r2SCAN gives SrNd3ON3 (P4/mmm) (temperature: 600, doping: 20) (remark: 4f levels left out) a dual-sign Seebeck coefficient at 600 K of 0 μV/K and a PF(best axis)/PF(polycrystal) for hole doping of 1.30. r2SCAN predicts that As2Te2Se (R-3m) (temperature: 600, doping: 20) has a dual-sign Seebeck coefficient at 600 K of 70 μV/K. r2SCAN predicts that CsPbSb (Imm2) (temperature: 600, doping: 20) has a dual-sign Seebeck coefficient at 600 K of 692 μV/K and a PF(best axis)/PF(polycrystal) for hole doping of 2.98. r2SCAN gives BaBe2P2 (I4/mmm) (temperature: 600, doping: 20) a dual-sign Seebeck coefficient at 600 K of 87 μV/K and a PF(best axis)/PF(polycrystal) for hole doping of 1.26. r2SCAN predicts that alpha-GaGeTe (temperature: 600, doping: 20) has a dual-sign Seebeck coefficient at 600 K of 192 μV/K. Boltzmann transport in two models of scattering (r²SCAN's bands fitted to HSE06's, with spin-orbit coupling) gives Li4SrBi2 (P63/mmc) (temperature: 600, bands: hse06, doping: 20) a dual-sign Seebeck coefficient at 600 K of 0 μV/K. Boltzmann transport in two models of scattering (r²SCAN's bands fitted to HSE06's, with spin-orbit coupling) gives PbTe (P63/mmc) (temperature: 600, bands: hse06, doping: 20) a dual-sign Seebeck coefficient at 600 K of 0 μV/K. r2SCAN predicts that Na2AuBi (Cmcm) (temperature: 600, doping: 19) has a dual-sign Seebeck coefficient at 600 K of 0 μV/K.